DFT results

We ran r2SCAN+rVV10 on a wurtzite Al0.67Sc0.33N(0001) film sandwiched between two Ta(111) electrodes under short-circuit boundary conditions (8 cation planes thick, ordered alloy with zigzag chains of the rarer cation, bcc Ta strained to fit the film, single domain, planes counted from the interface that the polarization points away from) (remark: not checked against measurements; the electrode is strained by up to 5.3%; an electrode reconstructed; an interface reacted) and found that its mean cation Bader charge in cation plane 1 is 2.20 e, its mean cation Bader charge in cation plane 2 is 2.22 e, its mean cation Bader charge in cation plane 3 is 2.23 e, its mean cation Bader charge in cation plane 4 is 2.23 e, its mean cation Bader charge in cation plane 5 is 2.23 e and its mean cation Bader charge in cation plane 6 is 2.23 e.

When an O atom (of a hydroxyl; neighbours Zn at 1.99 Å (which has 4 O), In at 2.19 Å (4 O), In at 2.35 Å (6 O); H at 1.010 Å; 1.01 Å from the defect) at an O vacancy holding two H (charge +2; as one H on metal and a hydroxyl; the missing O was bonded to 2 In and 1 Zn; nearest metals Zn at 1.9 Å, In at 2.0 Å, In at 2.3 Å, In at 3.2 Å and In at 3.4 Å) in a-InZnO (In:Zn = 1:1) is calculated with LAK ΔSCF on r2SCAN geometries (remark: a learned potential made the glass; without the cell's charged background, about 0.2 eV higher per unit of positive charge), the core-level O 1s binding-energy shift (relative to its element's mean in the defect-free film) is 1.55 eV.

We ran ωB97M-V//ωB97X-D3(BJ) on the gas-phase ion-pair formation e⁻ + AlBr3(py) → AlBr2(py)⁺ + Br⁻ + e⁻ (py: pyridine) (remark: not checked against measurements) and found that its thermochemical threshold energy at 0 K is 6.73 eV.

When the gas-phase reaction ZnHBr → Zn + HBr is calculated with transition-state theory on ωB97M-V//PBE0-D3(BJ) (remark: not checked against measurements; the program warned about an electronic state), the log10 of the high-pressure rate constant in s⁻¹ (200 °C) is -17.3, the log10 of the high-pressure rate constant in s⁻¹ (300 °C) is -11.8 and the log10 of the high-pressure rate constant in s⁻¹ (400 °C) is -7.9.

We ran PBEsol ΔSCF on r2SCAN+rVV10 geometries on an S atom (in F3S; bonded to 3 F, and to Ni of the surface) of reacted SF6 (split into F3S (on Ni) and 3 × F (on Al)) on bare, unpassivated (110) NiAl (surface coverage 1.08 nm⁻²) (remark: not checked against measurements; other products may be lower) and found that its core-level S 2p3/2 binding-energy shift (relative to S bonded to 6 F in gaseous SF6, after adding the adsorbate-free surface's work function) is -7.52 eV.

When a single Ir adatom at an A step (with a square microfacet) of Ir(111) is calculated with r2SCAN+rVV10 (remark: this method missed its lab check on metal adatoms), the adsorption energy at the step's foot, from the free atom (negative if bound) is -7.162 eV.

We ran rev-vdW-DF2 on SiH2Cl(ads) → SiHCl(ads) + H(ads) on the Mo(111) surface (remark: this method missed its lab check; only an estimate, as no saddle converged; a reactant or product has no intact minimum; further bonds break past the saddle) and found that its activation barrier from the adsorbed reactant is 0.22 eV.

We ran RPBE//rev-vdW-DF2 on N2O adsorbed on Ru(0001) precovered with 1.3 dmpd per nm² (1.59 nm² cell, dmpd: 2,4-dimethylpentadienyl) (remark: the same calculation in rev-vdW-DF2 missed its lab check on clean surfaces) and found that its adsorption energy (negative if bound) is -0.41 eV.